First-principles data

1. Ge3Si2C in P3m1, at 6 GPa: HSE06 computed band gap 0.00 eV
2. tetragonal PtCr in P4/mmm, tetragonal, -1% uniaxial strain along [001]: PBEsol computed band gap 0.00 eV